First-principles data

* single Ta atom on free-standing monolayer 1H-WS2 with one S of the top layer substituted by O, where it lands from above: r2SCAN+rVV10 (remark: this method missed its lab check) height above the mid-plane of the sheet 2.18 Å